Calculated properties

Calculations on As3 Cd2 P1 Pb1 Sn1 [P1] with LDA (remark: doubtful: it includes the strain energy of another functional's geometry) yield an enthalpy of mixing ΔH_mix from the C2 end members Cd2Sn2PAs3 and Cd2Pb2PAs3 of 0.455 meV atom⁻¹.